Computed values

alpha-sodium disulfide [P-62m], biaxially strained by +1.6% in the (0001) plane
functional: GGA-PBEsol
average electron effective mass: 0.37 mₑ

IrNiSi4 [R-3m], at p = 2.5 GPa
functional: GGA-PBEsol
near-Fermi-level density of states (DOS, window half-width ≈ 0.2 eV): 0.215 states/eV per atom

ordered NaMnP0.25As0.75 [Pmm2], NM calculation
functional: optB88-vdW
near-Fermi-level density of states (DOS, window half-width ≈ 0.4 eV): 0.937 states/eV per atom

Mn3WP2As2 [Pm]
functional: GGA-PBEsol
cell length a: 5.513 Å
unit-cell parameter b: 3.236 Å
lattice parameter c: 6.007 Å
calculated density: 8.685 g/cm^3
average nearest-neighbour interatomic distance: 2.339 Å
interaxial angle β in the conventional cell: 90.08 degrees

In2GaN3 [P3m1]
functional: r²SCAN
C33: 307.1 GPa
C44: 54.48 GPa
Poisson's ratio (Voigt–Reuss–Hill average): 0.313
calculated Vickers hardness (empirical relation): 9.804 GPa
longitudinal sound velocity vl (polycrystalline): 5.994 km/s
transverse acoustic velocity vT in polycrystalline form: 3.127 km/s

ordered MgGe0.5Si0.5N2 [Pc]
functional: PET-OMat-S (machine-learned potential)
bulk modulus B0: 157 GPa

Na2CoSnO4 [C2/m], biaxially strained by -1% in the (001) plane
functional: r²SCAN
cell length a: 10.70 Å
unit-cell parameter b: 3.082 Å
lattice parameter c: 5.493 Å
calculated density: 5.348 g/cm^3
average nearest-neighbour interatomic distance: 2.152 Å
shortest Co nearest-neighbour distance: 2.104 Å

Ruddlesden–Popper Sr3Ti2O7, -2.4% [110] uniaxial strain
functional: revPBE
computed band-gap energy: 2.00 eV
expt.: unstrained Sr3Ti2O7 (layered perovskite, I4/mmm): band gap 3.2 eV